Simulation summary

At the r2SCAN with spin–orbit coupling level, Cl1 I1 In1 Tl1 (R3m, rhombohedral) shows a valence spin splitting of 0.00 meV, a valence spin splitting coefficient α of 0.09 eV Å, a conduction spin splitting of 170 meV and a conduction spin splitting coefficient α of 0.83 eV Å.

According to r2SCAN with spin–orbit coupling, LaBi2O4Cl (P4/mmm) has a valence spin splitting of 0.00 meV, a valence spin splitting coefficient α of 0.00 eV Å, a conduction spin splitting of 0.00 meV and a conduction spin splitting coefficient α of 0.00 eV Å.

According to r2SCAN with spin–orbit coupling, O12 Rb1 Ta3 Te2 (Pbcm, orthorhombic) has a valence spin splitting of 0.00 meV, a valence spin splitting coefficient α of 0.00 eV Å, a conduction spin splitting of 0.00 meV and a conduction spin splitting coefficient α of 0.00 eV Å.

According to r2SCAN with spin–orbit coupling, Hf1 Na4 O4 (P-1, triclinic) has a valence spin splitting of 0.00 meV, a valence spin splitting coefficient α of 0.00 eV Å, a conduction spin splitting of 0.00 meV and a conduction spin splitting coefficient α of 0.00 eV Å.

According to r2SCAN with spin–orbit coupling, RbCuTeBr6 (C2) has a valence spin splitting of 23 meV, a valence spin splitting coefficient α of 0.11 eV Å and a conduction spin splitting of 300 meV.

At the r2SCAN with spin–orbit coupling level, S4 Sn3 Sr1 (Pm, monoclinic) shows a valence spin splitting of 28 meV, a valence spin splitting coefficient α of 0.31 eV Å and a conduction spin splitting of 120 meV.

According to r2SCAN with spin–orbit coupling, C16H11BrO2 (P-1, triclinic) has a valence spin splitting of 0.00 meV, a valence spin splitting coefficient α of 0.00 eV Å, a conduction spin splitting of 0.00 meV and a conduction spin splitting coefficient α of 0.00 eV Å.

According to r2SCAN with spin–orbit coupling, Ag1 Al1 O8 Se2 (P-3, trigonal) has a valence spin splitting of 0.00 meV, a valence spin splitting coefficient α of 0.00 eV Å, a conduction spin splitting of 0.00 meV and a conduction spin splitting coefficient α of 0.00 eV Å.

According to r2SCAN with spin–orbit coupling, BaAcBS4 (P21/m) has a valence spin splitting of 0.00 meV, a valence spin splitting coefficient α of 0.00 eV Å, a conduction spin splitting of 0.00 meV and a conduction spin splitting coefficient α of 0.00 eV Å.

According to r2SCAN with spin–orbit coupling, As3 Ba6 Br2 Cl1 (P-3m1, trigonal) has a valence spin splitting of 0.00 meV, a valence spin splitting coefficient α of 0.00 eV Å, a conduction spin splitting of 0.00 meV and a conduction spin splitting coefficient α of 0.00 eV Å.

At the r2SCAN with spin–orbit coupling level, Al2 B28 Cd1 (P1, triclinic) shows a valence spin splitting of 2 meV and a conduction spin splitting of 2 meV.

According to r2SCAN with spin–orbit coupling, AcSAt (R-3m) has a valence spin splitting of 0.00 meV, a valence spin splitting coefficient α of 0.00 eV Å, a conduction spin splitting of 0.00 meV and a conduction spin splitting coefficient α of 0.00 eV Å.

At the r2SCAN with spin–orbit coupling level, BeSeO3·H2O (P212121) shows a valence spin splitting of 0.00 meV, a conduction spin splitting of 6 meV and a conduction spin splitting coefficient α of 0.07 eV Å.

At the r2SCAN with spin–orbit coupling level, KCdZn2(BO3)2F (P-31c) shows a valence spin splitting of 0.00 meV, a valence spin splitting coefficient α of 0.00 eV Å, a conduction spin splitting of 0.00 meV and a conduction spin splitting coefficient α of 0.00 eV Å.

According to r2SCAN with spin–orbit coupling, Ag2 Br8 Ce1 Sr1 (P-1, triclinic) has a valence spin splitting of 0.00 meV, a valence spin splitting coefficient α of 0.00 eV Å, a conduction spin splitting of 0.00 meV and a conduction spin splitting coefficient α of 0.00 eV Å.

According to r2SCAN with spin–orbit coupling, Br2 Hg3 Sb2 (P-1, triclinic) has a valence spin splitting of 0.00 meV, a valence spin splitting coefficient α of 0.00 eV Å, a conduction spin splitting of 0.00 meV and a conduction spin splitting coefficient α of 0.00 eV Å.